DFT results

[ωB97M-V//ωB97X-D3(BJ)] gas-phase dissociation AlH(SMe)⁻ → AlH + SMe⁻ (remark: not checked against measurements): fragmentation energy at 0 K = 2.01 eV
[LAK on r2SCAN geometries] low-density a-InGaZnO4 (ρ = 4.75 g/cm³), Ga atom (bonded to 4 O; 3.43 Å from the defect) at an O vacancy holding two H (charge +2; as one H on metal and a hydroxyl; the missing O was bonded to 2 In, 1 Ga and 1 Zn; nearest metals Ga at 1.9 Å, In at 2.2 Å, In at 2.6 Å, Zn at 2.6 Å and Zn at 3.5 Å) (remark: such values missed their lab check; a learned potential made the glass): gallium-71 quadrupolar coupling C_Q = 21.4 MHz